Simulation summary

| compound | space group | case | method | calculated Eg [eV] |
|---|---|---|---|---|
| orthorhombic InAlPAs | Pmm2 | +1% uniaxial strain parallel to [001] | HSE06@PBE | 1.75 |
| orthorhombic MnFePtNi5 | Immm | -1% uniaxial strain parallel to [001] | r2SCAN | 0.00 |